* Be3N2 (Ia-3), Li on Be's site: r2SCAN, against HSE06's band edges acceptor level position above Ev 0.57 eV, depth of the defect's deepest level from the nearer band edge 0.57 eV, photon energy at the acceptor emission maximum 3.43 eV, classical capture barrier height in the configuration coordinate diagram 5.18 eV
* rocksalt calcium oxide (Fm-3m): r2SCAN meta-GGA total magnetic moment per atom 0.00 μB per atom
* tetragonal BiMgTaO6 (P-421m): r2SCAN meta-GGA shear modulus of elasticity 82 GPa, Young's modulus 211 GPa
* orthorhombic HfGaGe (Cmcm): RPBE H adsorption energy (RPBE) -0.43 eV
* trigonal BaIr2P2 (P3221): HSE06 hybrid DFT computed band gap 0.47 eV
* AgCuBeSiTe4 (I-4): HSE06 hybrid DFT computed min. direct gap 0.98 eV, computed Eg (with SOC) 0.60 eV, crystallographic density Dx 5.59 g/cm^3, energy relative to competing phases 52 meV per atom
* monoclinic BaCa7Mn15BeP16 (Cm): r2SCAN meta-GGA (remark: the magnetic order is undecided) maximum local moment m_max 3.93 μB, volume magnetization μ0M 0.07 T, energy of the lowest non-ferromagnetic order relative to the ferromagnetic state -383 meV per magnetic atom
* cubic barium fluoride (Fm-3m): G0W0@r2SCAN offset of the lowest direct bandgap above the fundamental bandgap in one-shot GW before excitonic corrections 0.11 eV